Simulation summary

When CuBe2GaSe4 (I-4) is calculated with BSE on r²SCAN, the Be K-edge linear dichroism is 9.00 Mb and the Bethe-Salpeter exciton binding energy E_b of the first Be 1s absorption peak is -1.1 eV.